When an m-Hf₀.₅Zr₀.₅O₂ (111) slab in vacuum (P21/c, 5 cation layers) (alternating Hf and Zr planes, -3% biaxial strain, clean surfaces) is calculated with one-shot HSE06 on r²SCAN+rVV10 orbitals and geometries (remark: not checked against measurements), the surface energy γ (mean of both faces, relative to the equally strained crystal) is 1.16 J/m^2, the E_rel (ref. bulk m-phase, P21/c, at zero strain) is 411.6 meV per cation and the energy of the corresponding bulk at the same strain with respect to unstrained monoclinic (P21/c) bulk is 76.8 meV per cation.

When Feᵢ in 4H-SiC (total spin moment of 3 μB in the +1 charge state and 2 μB in the 0 charge state, with a metastable structure in the +1 charge state) is calculated with DFT-HSE06 (remark: from an extrapolated curve; such barriers missed their lab check, and real ones can be far lower), the classical thermal barrier for electron capture from the 1D configuration-coordinate model, starting charge state +1 is 0.93 eV and the height of the crossing point above the initial-state minimum in the configuration coordinate diagram, hole capture at q = 0 is 1.13 eV.

We ran B2GP-PLYP-D3(BJ)//ωB97X-D3(BJ) on the reaction WHF₄(g) + e⁻ → WF₄⁺(g) + H⁻(g) + e⁻ (remark: not checked against measurements) and found that its reaction threshold energy from thermochemistry at 0 K is 10.71 eV.

We ran DFT-r2SCAN on a Ga atom (neighbours O at 1.86, 1.91 and 1.91 Å; H at 1.95 Å; nearest metal Ga at 2.96 Å; 1.69 Å from the defect) with the most spin in its sphere at an O vacancy holding one H (charge 0; as H on metal; the missing O was bonded to 3 Ga; nearest metals Ga at 1.7 Å, Ga at 2.2 Å, Ga at 2.3 Å, Zn at 3.2 Å and Ga at 3.5 Å) in amorphous Ga-Zn-O with Ga:Zn = 5:1 (remark: not checked against measurements; a learned potential made the glass; this method's Ga and In couplings were 30 to 70% too small in two measured radicals; the isotropic part lacks core polarization; this form is never the stable one in HSE06) and found that its ⁶⁹Ga isotropic hyperfine coupling constant is 2727 MHz, its principal hyperfine parameter A_ii(⁶⁹Ga), smallest by absolute value is 2667 MHz, its ⁶⁹Ga hyperfine tensor eigenvalue of second-largest magnitude is 2669 MHz and its ⁶⁹Ga hyperfine tensor eigenvalue of greatest magnitude is 2844 MHz.

When an isolated neutral Ru–Rh atom pair (μ < 0 if Rh is δ−, lowest-energy electronic solution found) is calculated with scalar-relativistic r²SCAN, the electric dipole moment at an internuclear distance of 0.3 Å is -0.04 D, the electric dipole moment at an internuclear distance of 0.35 Å is -1.00 D, the electric dipole moment at an internuclear distance of 0.4 Å is -0.42 D, the electric dipole moment at an internuclear distance of 0.45 Å is -0.55 D, the electric dipole moment at an internuclear distance of 0.5 Å is -0.90 D and the electric dipole moment at an internuclear distance of 0.6 Å is 0.29 D.

When gaseous ZnEt2(OH2) (name: aquadiethylzinc) is calculated with PBE0-D3(BJ)//ωB97X-D3(BJ) (remark: not checked against measurements; the ion is at best metastable; a dipole-bound anion wouldn't show in this basis), the adiabatic electron affinity (anion is a weakly bound complex of fragments) is -0.23 eV.

We ran LDA on r²SCAN+rVV10 geometries on the IrAl(110)/wz-AlN(0001)/IrAl(110) stack in short circuit (thickness = 8 cation planes, misfit strain applied to the CsCl-type IrAl electrodes, abrupt interfaces and a single domain assumed) (remark: not checked against measurements; the electrode is strained by up to 5.8%; sensitive to the k-mesh) and found that its E_z in the film (+z along the out-of-plane polarization) is -0.1 MV/cm.

When the reaction Ca(acac)* + F* → Ca vacancy + CaF(acac)(g) at a top Ca atom (originally bonded to 7 F) on (111) CaF₂ surface (cell area 1.52 nm²) is calculated with ωB97M-V//r²SCAN+rVV10 (remark: not checked against measurements), the E_des of the etch product is 5.52 eV.